Computed values

Task: estimate the mBJ result for Rb2MgZnAu2Te4 [C222].
Answer: CBM effective mass 0.38 mₑ

Task: estimate the DFT-r2SCAN result for Pd3Zn2O8 [C2/m] (remark: doubtful).
Answer: CBM effective mass 1.10 mₑ

Task: estimate the rVV10 result for RhInF6 [C2/m] (remark: doubtful).
Answer: CBM effective mass 2.06 mₑ

Q: What does r2SCAN+rVV10 give for Sn2MnTiSr6O14 [Amm2]?
A: The CBM effective mass is 0.50 mₑ.

Task: estimate the r2SCAN+D3(BJ)-ATM result for In5GaSe3S3 [Cm].
Answer: CBM effective mass 0.16 mₑ

Task: estimate the rev-vdW-DF2 result for GeBiSbTe4 [C2/m].
Answer: CBM effective mass 0.09 mₑ

Task: estimate the TASK result for LiScAuAl [F-43m].
Answer: CBM effective mass 0.98 mₑ

Task: estimate the DFT (LDA) result for Ca4Ag2BiSbS8 [C2/m] (remark: doubtful).
Answer: CBM effective mass 0.30 mₑ

Q: What does DFT-r2SCAN give for Rb4CsI5 [R-3m]?
A: The CBM effective mass is 0.35 mₑ.

Q: What does TASK give for BiSrBS4 [C2/m] (remark: doubtful)?
A: The CBM effective mass is 0.59 mₑ.

Q: What does DFT-r2SCAN give for PdNaKS2 [Cmc2_1]?
A: The CBM effective mass is 0.77 mₑ.

Task: estimate the DFT-r2SCAN result for In2AlAs2Sb [Cm].
Answer: CBM effective mass 0.05 mₑ